Simulation summary

According to r2SCAN+rVV10, I4_1/amd ScPO4(100)/R3m GeTe(11-20) has a work of separation of 0.565 J/m^2, a minimum distance across the interface d_min of 2.16 Å and an interface dipole Δ of 0.0366 eV.

According to r2SCAN+rVV10, Pbcn W2C(010)/Fm-3m CoSi2(110) has a work of separation of 4.16 J/m^2, a minimum distance across the interface d_min of 1.95 Å and a contact potential across the interface of -0.292 eV.

According to r2SCAN+rVV10, Pm-3m TiIr3(100)/Pm-3m Ti3AlN(100) has a work of separation of 5.18 J/m^2, a minimum distance across the interface d_min of 2.45 Å and a contact potential across the interface of 0.980 eV.

At the r2SCAN+rVV10 level, Pm-3m CuAu3(111)/P6_222 NbSi2(0001) shows a work of separation of 2.78 J/m^2, a minimum distance across the interface d_min of 2.37 Å and a contact potential across the interface of 1.17 eV.